r2SCAN run on NiSi2 (Fm-3m), fluorite-type structure, in shear on (001) along [110], other stresses relaxed finished: volume change (at 1.4% shear strain) = 0.0 %, volume change (at 3.5% shear strain) = 0.1 %, volume change (at 7% shear strain) = 0.2 %, volume change (at 10.5% shear strain) = 0.5 %, volume change (at 14% shear strain) = 0.9 %, volume change (at 17.5% shear strain) = 1.5 %
r2SCAN run on a-In–Ga–Zn–O with cation ratio In:Ga:Zn = 3:2:1, Ga atom (with a share of the trapped electrons; neighbours O at 1.87, 1.91 and 1.98 Å; nearest metal In at 2.68 Å; 1.53 Å from the defect) at an O vacancy (charge 0; the missing O was bonded to 2 In, 1 Ga and 1 Zn; nearest metals Ga at 1.5 Å, In at 2.1 Å, In at 2.6 Å, Zn at 2.9 Å and Zn at 3.0 Å) (remark: not checked against measurements; a learned potential made the glass; with the core hole its sign may differ) finished: initial-state Ga 1s binding-energy shift (relative to its element's mean in the defect-free film) = 0.13 eV, initial-state Ga 1s binding-energy shift (relative to the same atom without the defect) = 0.10 eV